DFT results

Crystal, Space group, Theory, "Acoustic phonons' share of the electrons' resistance, to the nearest 5% [%]", Momentum relaxation time of electrons [fs], "Electron mobility from full matrix elements, along the best axis [cm²/(V s)]", "Size of the Seebeck coefficient with 10¹⁸ electrons per cm³, by that model [μV/K]", Electrons' density-of-states mass on HSE06's bands [mₑ], "Weighted electron mobility, the mobility times the density-of-states mass to the power 3/2 [cm²/(V s)]"
Be1 Cd1 Se2, "Pna2_1, orthorhombic", "PBEsol, with HSE06's band energies", 0.00, 47, 430, 260, 0.19, 34